Simulation summary

Compound  Symmetry  System  Functional  Remark  Energy of formation [eV]
InGa$_{3}$TeSe$_{3}$  P3m1  neutral Ga self-interstitial (Ga$_{\mathrm{i}}$), -2.4% biaxial epitaxial strain on (0001) (ordered-phase indexing), 32-atom simulation cell, elemental phases as reference  DFT (LDA)  doubtful: it includes the strain energy of another functional's geometry  1.0
ordered WS$_{0.75}$Se$_{1.25}$  P3m1  neutral missing W atom (VW) (site 2 of 4), 36-atom cell, chemical potentials of the pure elements  vdW-DF-cx  doubtful: it includes the strain energy of another functional's geometry  5.1
TaTi$_{3}$Si$_{4}$  Pmmm  neutral missing Ti atom (VTi) (site 1 of 3), 32-atom cell, chemical potentials of the pure elements  DFT-PBEsol  -  1.9
Ge$_{2}$Si  I$\bar{4}$m2  neutral missing Ge atom (VGe) (next to 4 Si), supercell size: 30 atoms, chemical potential limit: Si-rich  PET-OMAD-S (machine-learned potential)  -  3.1
ordered SnS$_{1.5}$Te$_{0.5}$  P3m1  neutral missing S atom (VS) (site 1 of 3), 24-atom cell, chemical potentials of the pure elements  PBE+D3  -  1.6
B2 MgSc  Pm-3m  neutral Mg-on-Sc antisite, 32-atom cell, Mg-rich  r2SCAN+D3(BJ)-ATM  -  0.1
ordered InP$_{0.5}$As$_{0.5}$  P$\bar{4}$m2  neutral missing In atom (VIn), 32-atom cell, chemical potentials of the pure elements  DFT-PBEsol  doubtful  3.2
MgGaAlSe$_{4}$  I$\bar{4}$  neutral Mg self-interstitial (Mg$_{\mathrm{i}}$), 35-atom cell, chemical potentials of the pure elements  AM05  doubtful: it includes the strain energy of another functional's geometry  1.5
ordered Ge$_{0.7}$Si$_{0.3}$  R3m  neutral missing Si atom (VSi) (site 1 of 3), supercell size: 30 atoms, chemical potential limit: Ge-rich  PET-OMat-S (machine-learned potential)  -  2.8
ordered W$_{0.25}$Mo$_{0.75}$N  P$\bar{6}$m2  neutral missing N atom (VN) (next to 3 Mo and 3 W), 32-atom cell, chemical potentials of the pure elements  PET-MAD-S 1.6 (machine-learned potential)  -  1.6
BaSr$_{2}$Ti$_{3}$O$_{9}$  P$\bar{3}$m1  neutral missing Ti atom (VTi) (site 1 of 2), 30-atom cell, chemical potentials of the pure elements  MACE-MPA-0 (machine-learned potential)  -  13.6
ZrSiO  P4/nmm  neutral missing Si atom (VSi), 24-atom cell, chemical potentials of the pure elements  DFT (r2SCAN)  -  1.1
In$_{2}$GaPAs$_{2}$  P3m1  neutral As self-interstitial (As$_{\mathrm{i}}$), 24-atom cell, chemical potentials of the pure elements  DFT (LDA)  doubtful: it includes the strain energy of another functional's geometry  1.6
TaMoS$_{2}$Te$_{2}$  P$\bar{6}$m2  neutral interstitial O (O$_{\mathrm{i}}$), 24-atom cell, chemical potentials of the pure elements  PBE+D3(BJ)  -  -0.5
KLuS$_{2}$  R$\bar{3}$m  neutral missing K atom (VK), 28-atom cell, chemical potentials of the pure elements  DFT-PBE  -  3.0
CdAl$_{2}$SnO$_{6}$  P$\bar{3}$m1  neutral missing O atom (VO) (next to 1 Al), 30-atom cell, chemical potentials of the pure elements  SevenNet-0+D3(BJ) (machine-learned potential)  -  2.5